Simulation summary

formula & symmetry & system & experimental value & functional & remark & result \\
\hline
Zr2CO & R-3m & +0.5% uniaxial strain along [0001] & - & GGA-PBEsol & - & ρ_0λ within the basal plane 9.017 10⁻¹⁶ Ω m²; c-axis resistivity–mean free path product 23.77 10⁻¹⁶ Ω m²; total energy per atom referenced to zero strain 0.207 meV per atom; σ_uniaxial (tensile > 0) 1.194 GPa \\
27R-SiC & R3m, no. 160 & -0.8% (0001) biaxial strain & unstrained SiC (4H, P63mc): refractive index = 2.64 (at 600 nm); unstrained SiC (phase not stated): electronic permittivity = 6.65 (298 K), size of the birefringence = 0.043 (single crystal, at 589 nm) & GGA-PBEsol & - & lowest Γ-point phonon frequency excluding acoustic modes (imaginary reported as negative) 98.24 cm⁻¹; average high-frequency dielectric constant 7.160; long-wavelength index of refraction (isotropic average) 2.676; n_e − n_o 0.068 \\
hexagonal CuSn intermetallic & P6/mmm, no. 191 & - & - & HSE & - & DOS within ~0.2 eV of E_F 0.336 states/eV per atom \\
rhombohedral lanthanum bismuth sulfide La₆BiS₁₂ & R-3, no. 148 & - & - & r²SCAN & - & cell volume per atom 27.7 Å³ per atom \\
Sr2CaSbBr2Cl & P4/mmm & - & - & GGA-PBEsol & - & K_0 30 GPa \\
tetragonal yttrium bismuth oxide Y₂BiO₂ & I4/mmm, no. 139 & under uniaxial strain of +3% in the [100] direction & - & HISS & - & DOS within ~0.2 eV of E_F 0.104 states/eV per atom; σ_uniaxial (tensile > 0) 3.081 GPa \\
orthorhombic Cu6 Mo1 S4 Se4 Sn1 & Imm2, no. 44 & - & - & PET-MAD-S 1.6 (machine-learned potential) & without LO-TO splitting & top zone-centre optical mode 411 cm⁻¹ \\
monoclinic C3 Ge2 & C2/m, no. 12 & - & - & evGW0@r2SCAN & - & calculated electronic band gap 1.10 eV \\
BaMgSi & Pnma & - & - & r2SCANh & - & calculated direct gap E_g,dir 0.552 eV \\
tetragonal ordered Ge₀.₂₅Si₀.₇₅ & P-4m2, no. 115 & +0.75% (001) biaxial strain & - & Tersoff (force field) & - & cell volume per atom 20.8 Å³ per atom \\
Pb2ZrTiO6 & Cm & -3% biaxial strain in the (010) plane & - & HSE & without LO-TO splitting & top zone-centre optical mode 803 cm⁻¹ \\
trigonal indium aluminum nitride InAl₂N₃ & P3m1, no. 156 & - & - & AK13 & - & average high-frequency dielectric constant 4.864; long-wavelength index of refraction (isotropic average) 2.206 \\
orthorhombic magnesium sulfide MgS₂ & Pnnm, no. 58 & - & - & GGA-PBEsol & - & Debye temperature Θ_D from the average sound velocity 433.7 K \\
CsRb5Au2Br4 & C2/m & -1% biaxial strain in the (001) plane & - & PET-OMAD-S (machine-learned potential) & - & cell volume per atom 40.9 Å³ per atom \\
rhombohedral Al1 H1 Na1 Sb1 & R3m, no. 160 & - & - & r²SCAN & - & E_f -0.32 eV/atom \\
CdPb3S2Se2 & Pmm2 & on the lattice of MgPb3S2Se2 & - & HISS & - & calculated electronic band gap 0.54 eV \\
tetragonal YZrIr₂Al intermetallic & I-4m2, no. 119 & under uniaxial strain of -2.4% in the [001] direction & - & r²SCAN & - & DOS within ~0.2 eV of E_F 0.766 states/eV per atom; σ_uniaxial (tensile > 0) -3.332 GPa \\
B2Al4P5As & P3m1 & - & - & r²SCAN & without LO-TO splitting & top zone-centre optical mode 712 cm⁻¹ \\
rhombohedral Mg1 Se5 Te2 Zn6 & R3m, no. 160 & - & - & MACE-MPA-0 (machine-learned potential) & - & cell volume per atom 26.0 Å³ per atom \\
tetragonal rubidium potassium cadmium telluride RbKCdTe₂ & I-4m2, no. 119 & - & - & PET-MAD-S 1.6+D3(BJ) (machine-learned potential) & - & Hill-averaged shear modulus G_H 4.24 GPa; Hill-averaged Young's modulus 11.76 GPa; c11 32.01 GPa; c12 15.73 GPa; c13 8.54 GPa; c33 28.94 GPa \\
rhombohedral C3 In1 Lu1 N6 & R3c, no. 161 & - & - & CAM-B3LYP & - & K_0 86 GPa \\
orthorhombic Lu1 N2 O1 Ta1 & Pmc2₁, no. 26 & - & - & MACE-MPA-0 (machine-learned potential) & without LO-TO splitting & top zone-centre optical mode 887 cm⁻¹ \\
monoclinic barium bismuth niobium oxide Ba₂BiNbO₆ & C2/m, no. 12 & - & - & LDA & - & cell volume per atom 15.3 Å³ per atom \\
tetragonal osmium oxide OsO₄ & I-42m, no. 121 & - & - & HSE06+D3 & without LO-TO splitting & top zone-centre optical mode 1064 cm⁻¹ \\